Computed values

With harmonic transition-state theory on r2SCAN+rVV10//rev-vdW-DF2, we obtain for the reaction Ru(cymene)(chd)* → Ru(cyclo[C(C(CH3)2)CHCHC(CH3)CHCH])(chd)* + H* on Ru(10-11) (chd: 1,3-cyclohexadiene, cymene: p-cymene) (remark: the same calculation in rev-vdW-DF2 missed its lab check on barriers) a log10 of the forward rate constant in s⁻¹ (200 °C) of 11.3, a log10 of the forward rate constant in s⁻¹ (300 °C) of 11.6, a log10 of the forward rate constant in s⁻¹ (400 °C) of 11.8, a log10 of the backward rate constant in s⁻¹ (300 °C, per site at unit coverages) of -19.4 and a log10 of the reaction probability per collision from the gas (300 °C) of 0.0.
With harmonic transition-state theory on optB88-vdW//rev-vdW-DF2, we obtain for the reaction Mo(C2H5)F4* + H* → MoF4* + C2H6* on Mo(110) (remark: the same calculation in rev-vdW-DF2 missed its lab check on barriers) a log10 of the forward rate constant in s⁻¹ (200 °C, per site at unit coverages) of 1.5, a log10 of the forward rate constant in s⁻¹ (300 °C, per site at unit coverages) of 3.5, a log10 of the forward rate constant in s⁻¹ (400 °C, per site at unit coverages) of 5.0 and a log10 of the backward rate constant in s⁻¹ (300 °C, per site at unit coverages) of 1.3.